Simulation summary

crystal  space group  case  method  remark  result
TlMnAsI6 (11-20)  P312  3.7 Å slab  PBEsol  -  mean distance to the nearest neighbour 2.700 Å; distance between the film's outermost nuclei 3.534 Å; shortest distance between two atoms 2.617 Å
Y2CuAl3 (10-10)  P63/mmc  4.8 Å slab  r²SCAN  -  mean distance to the nearest neighbour 2.812 Å; distance between the film's outermost nuclei 3.607 Å; shortest distance between two atoms 2.621 Å
LiUN2 (001)  I41/amd  5.5 Å slab  PBEsol  -  mean distance to the nearest neighbour 2.162 Å; distance between the film's outermost nuclei 2.676 Å; shortest distance between two atoms 2.162 Å
Sc3VRu4 (110)  P4/mmm  8.8 Å slab  r²SCAN  -  mean distance to the nearest neighbour 2.594 Å; distance between the film's outermost nuclei 6.876 Å; shortest distance between two atoms 2.410 Å
Co3Zn (11-20)  P-6m2  6.3 Å slab  r²SCAN  -  mean distance to the nearest neighbour 2.397 Å; distance between the film's outermost nuclei 5.269 Å; shortest distance between two atoms 2.351 Å
BaIrAlO6 (11-20)  P312  5.1 Å slab  r²SCAN  -  mean distance to the nearest neighbour 1.894 Å; distance between the film's outermost nuclei 6.519 Å; shortest distance between two atoms 1.688 Å
Sr2Zr3O8 (110)  C2/m  11.2 Å slab  HSE06  -  mean distance to the nearest neighbour 2.078 Å; distance between the film's outermost nuclei 9.798 Å; shortest distance between two atoms 1.863 Å
Ti2Rh (001)  I4/mmm  19.4 Å slab  r²SCAN  -  mean distance to the nearest neighbour 2.654 Å; distance between the film's outermost nuclei 17.75 Å; shortest distance between two atoms 2.582 Å
GaSF  R3m  sheet, 2 layers  r2SCAN+D3(BJ)  -  mean distance to the nearest neighbour 1.916 Å; height between the outermost atoms 8.059 Å; mean spacing of the layers 5.358 Å
KLuO2  P63/mmc  (11-20) surface, 6.7 Å film  HSE06  -  mean distance to the nearest neighbour 2.227 Å; distance between the film's outermost nuclei 6.602 Å; shortest distance between two atoms 2.062 Å
FePt4Pd4 (110)  I4/mmm  11.6 Å slab  r²SCAN  -  mean distance to the nearest neighbour 2.685 Å; distance between the film's outermost nuclei 9.660 Å; shortest distance between two atoms 2.659 Å
CoNi4 (100)  C2/m  7.1 Å slab  PBEsol  -  mean distance to the nearest neighbour 2.390 Å; distance between the film's outermost nuclei 6.159 Å; shortest distance between two atoms 2.369 Å
Ga2S3 (010)  Cm  5.5 Å slab  PBEsol  -  mean distance to the nearest neighbour 2.185 Å; distance between the film's outermost nuclei 6.009 Å; shortest distance between two atoms 2.122 Å
SrCa2Ga2  I4/mmm  (100) surface, 9.7 Å film  r²SCAN  -  mean distance to the nearest neighbour 2.863 Å; distance between the film's outermost nuclei 7.809 Å; shortest distance between two atoms 2.331 Å
Mn2CoNi (100)  I-4m2  7.0 Å slab  PBEsol  doubtful  mean distance to the nearest neighbour 2.378 Å; distance between the film's outermost nuclei 5.424 Å; shortest distance between two atoms 2.360 Å
MgAg2SiSSe3  Cm  (010) surface, 12.2 Å film  HSE06  -  mean distance to the nearest neighbour 2.343 Å; distance between the film's outermost nuclei 12.08 Å; shortest distance between two atoms 2.155 Å
HfZrC (11-20)  P3m1  6.5 Å slab  r²SCAN  -  mean distance to the nearest neighbour 2.175 Å; distance between the film's outermost nuclei 4.885 Å; shortest distance between two atoms 2.116 Å
Ir2O2F3  C2/c  (001) surface, 10.8 Å film  r²SCAN  -  mean distance to the nearest neighbour 1.959 Å; distance between the film's outermost nuclei 10.78 Å; shortest distance between two atoms 1.856 Å
RbNa2NiO2 (100)  I4/mmm  9.3 Å slab  r²SCAN  -  mean distance to the nearest neighbour 2.148 Å; distance between the film's outermost nuclei 7.556 Å; shortest distance between two atoms 1.760 Å
LaRhGeO  P4/nmm  (101) surface, 11.1 Å film  r²SCAN  -  mean distance to the nearest neighbour 2.334 Å; distance between the film's outermost nuclei 10.01 Å; shortest distance between two atoms 2.224 Å
RuNi4 (110)  I4/m  4.0 Å slab  r²SCAN  -  mean distance to the nearest neighbour 2.402 Å; distance between the film's outermost nuclei 2.997 Å; shortest distance between two atoms 2.398 Å
Y3Se2S2 (001)  C2/m  20.4 Å slab  r²SCAN  -  mean distance to the nearest neighbour 2.762 Å; distance between the film's outermost nuclei 18.96 Å; shortest distance between two atoms 2.674 Å
Sr2Ca6Ir  Fm-3m  (111) surface, 6.5 Å film  r²SCAN  -  mean distance to the nearest neighbour 3.017 Å; distance between the film's outermost nuclei 3.302 Å; shortest distance between two atoms 2.741 Å
MgB (11-20)  R-3m  6.2 Å slab  r²SCAN  -  mean distance to the nearest neighbour 2.028 Å; distance between the film's outermost nuclei 5.015 Å; shortest distance between two atoms 1.603 Å